Computed values

Calculations on AgAuTa₆ in Pm3̄ with DFT-PBE yield a density of states within about 0.2 eV of the Fermi energy of 1.382 states/eV per atom.
With DFT-PBEsol, we obtain for BiCuO₂ in P4mm (at 8 GPa) a density of states within about 0.2 eV of the Fermi energy of 0.165 states/eV per atom and a mean Fermi velocity ⟨v_F⟩ of 5.609 10⁵ m/s.
Calculations on MnSbS₃ in R3̄ (under biaxial strain of -2.4% in the (0001) plane) with vdW-DF-C09 yield an effective mass of electrons of 0.77 m0.
With SevenNet-0+D3(BJ) (machine-learned potential), we obtain for ZnCdCaTe₃ in P3m1 (remark: without LO-TO splitting) a highest Γ-point phonon frequency of 218 1/cm.
With SCAN, we obtain for SnHfSrBaO₆ in F4̄3m an effective mass of electrons of 0.36 m0.
With vdW-DF-cx, we obtain for RbCsFCl in P4mm (+1% strain applied along the [110] axis) a calculated minimum direct band gap of 5.057 eV.
With DFT-PBE, we obtain for ordered Ga₀.₇₅Al₀.₂₅P in R3m a hole eff. mass (directional harmonic avg.) of 0.223 m0.
With DFT-r2SCAN, we obtain for Si₄C₃Ge in Amm2 (-1% strain applied along the [001] axis) a V/N of 12.5 Å^3/atom.
With DFT-r2SCAN, we obtain for CuAu-ordered In₀.₅Ga₀.₅Sb in P4̄m2 (strained +3.6% in shear between [100] and [001]) a lowest q = 0 optical phonon frequency ν_opt (minus sign if imaginary) of 47.40 1/cm.
Calculations on RuTiBa₂O₆ in C2/m with MACE-MPA-0 (machine-learned potential) yield a bulk elastic modulus of 138 GPa.
With HSE03, we obtain for CoLiCsF₄ in P4/mmm (at 3 GPa) a maximum atom-resolved spin moment of 2.576 μ_B.
With DFT-PBE, we obtain for In5Al2P4As3 in R3m a calculated minimum direct band gap of 0.240 eV.
Calculations on Lu₂Si₂O₇ in Fd3̄m with DFT-PBEsol yield a C44 of 138.6 GPa, a Poisson's ratio (Hill) of 0.251, a longitudinal wave velocity of the polycrystalline aggregate of 7.422 km/s, a polycrystalline transverse sound velocity of 4.282 km/s and a θ_D from elastic constants of 661.3 K.
Calculations on Bi₃Sb in Pm (+0.75% strain applied along the [001] axis) with MACE-MPA-0 (machine-learned potential) yield a V/N of 36.1 Å^3/atom.
Calculations on ordered InP₀.₇₅As₀.₂₅ in R3̄m with DFT-r2SCAN yield a V/N of 21.3 Å^3/atom.
With DFT-PBEsol, we obtain for ordered Mg₀.₇₅Zn₀.₂₅O in P4/mmm (-1.5% strain applied along the [001] axis) a V/N of 9.4 Å^3/atom.
Calculations on PbSrCl₄ in R3̄m (+4.5% strain applied along the [112̄0] axis) with DFT-PBE yield a strain energy of 4.411 meV per atom and a σ (uniaxial, tension positive) of 1.081 GPa.
Calculations on Bi₂Na₂S₃Se in Imm2 (-1.2% strain applied along the [010] axis) with DFT-PBE yield a V/N of 24.6 Å^3/atom.
With DFT-PBE, we obtain for Hf₂GeSiO₈ in I4̄ (under biaxial strain of -1.5% in the (110) plane) a V/N of 10.0 Å^3/atom.
Calculations on BiPb in C2/m (+1% strain applied along the [100] axis) with DFT-r2SCAN yield a density of states within about 0.2 eV of the Fermi energy of 0.520 states/eV per atom.
Calculations on ordered Sc₀.₈Ga₀.₂N in I4/mmm (cell parameters taken from Sc₄InN₅) with DFT-PBE yield an average nearest-neighbor distance of 2.245 angstrom and an average distance from the Ga site to its 6 nearest neighbors of 2.262 angstrom.
Calculations on Ga₅SbN₄As₂ in P3m1 with DFT-r2SCAN yield a V/N of 15.4 Å^3/atom.
Calculations on V₂H in C222 with DFT-r2SCAN yield a V/N of 9.7 Å^3/atom.
With DFT-PBE, we obtain for V₂Ta Laves phase in Fd3̄m (uniaxial ε_[001] = +1.5%, ε_⊥ = 0) an average nearest-neighbor distance of 2.672 angstrom, a minimum first-shell coordination distance d_min of Ta of 2.965 angstrom and a distance from Ta to its farthest first-shell neighbor of 3.108 angstrom.